r2SCAN+rVV10 predicts that Ni_5 on O-terminated TiN(111), O filling every site of the next N layer (most stable configuration found, no reaction with the surface) (remark: this method missed its lab check; rests on an intact structure that is metastable against reacting with the surface; an idealized termination) has a fragmentation energy into adsorbed clusters of 3 and 2 atoms of 1.70 eV.